DFT results

At the r2SCAN meta-GGA level, the (1 0 0) face of Ca4As2S (I-42d, tetragonal) (terminated by half a plane of Ca, with As beneath, from the bulk band edges) shows an electron affinity of 1.7 eV.
According to r²SCAN+U, the (011) surface of BaY2NiO5 (Immm) (ending in half a plane of Ba over O, from the bulk band edges) has an electron affinity of 0.3 eV.
According to r2SCAN meta-GGA, the (0001) surface of ScAlTeO6 (P-31c) (ending in half a plane of Sc over 3 O, from the bulk band edges) has an electron affinity of 4.9 eV.
At the HSE06 hybrid DFT level, the (1 0 1) face of AgInTeS (I2_12_12_1, orthorhombic) (Ag-terminated, with S beneath, from the bulk band edges) shows an electron affinity of 4.7 eV.
At the r²SCAN+rVV10 level, the (1 1 0) face of iridium pentafluoride (IrF5) (C2/c, monoclinic) (F-terminated, with F and F beneath, from the bulk band edges) shows an electron affinity of 8.2 eV.
At the HSE06 hybrid DFT level, the (0001) face of Bi2SnTe4 (R-3m, rhombohedral) (Te-terminated, with Bi beneath, from the bulk band edges) shows an electron affinity of 4.3 eV.
At the r²SCAN+rVV10 level, the (01-18) face of tetradymite-type Sb2Te2Se (R-3m, rhombohedral) (Te-terminated, with Sb beneath, from the bulk band edges) shows an electron affinity of 4.4 eV.
According to HSE06 hybrid DFT, the (010) surface of HgZn3Te4 (Pmn21) (ending in Zn2Te2 over Te, from the bulk band edges) has an electron affinity of 3.9 eV.
According to r2SCAN meta-GGA, the (21-31) surface of Sc7BCl12 (R3) (ending in Cl over ScCl, from the bulk band edges) has an electron affinity of 2.8 eV.
According to r2SCAN meta-GGA, the (10-10) face of CaZn2F6 (P-31m, trigonal) (terminated by half a plane of CaF2, with Zn beneath, from the bulk band edges) has an electron affinity of 2.6 eV.
According to r²SCAN+rVV10, the (1 1 0) face of ordered BaTe0.25Se0.5S0.25 (Imma, orthorhombic) (Ba4TeSe2S-terminated, with Ba4TeSe2S beneath, from the bulk band edges) has an electron affinity of 2.5 eV.
At the HSE06 hybrid DFT level, the (1 0 0) face of BeCdGe2P4 (I-4, tetragonal) (terminated by half a plane of P, with P beneath, from the bulk band edges) shows an electron affinity of 3.8 eV.
At the HSE06 hybrid DFT level, the (2 -2 1) face of Ca4ZrN4 (P-1, triclinic) (terminated by CaN (out of Ca4ZrN4), with Ca3ZrN3 (out of Ca4ZrN4) and Ca4ZrN4 beneath, from the bulk band edges) shows an electron affinity of 1.2 eV.
According to HSE06 hybrid DFT, the (0 0 1) face of Ag2Cu(NO3)4 (P-1, triclinic) (terminated by O (out of NO), with O (out of NO), half a plane of O, N (out of NO), N, 2 O, Ag, Cu, Ag, 2 O, N, NO, 4 O, NO, O, NO and O beneath, from the bulk band edges) has an electron affinity of 5.3 eV.
According to HSE06 hybrid DFT, the (1 0 0) face of calcium manganese pyrophosphate (CaMnP2O7) (P-1, triclinic) (O-terminated, with O beneath, from the bulk band edges) has an electron affinity of 2.2 eV.
At the HSE06 hybrid DFT level, the (0 0 1) face of K2Pd3S4 (Fddd, orthorhombic) (K-terminated, with 2 S beneath, from the bulk band edges) shows an electron affinity of 2.3 eV.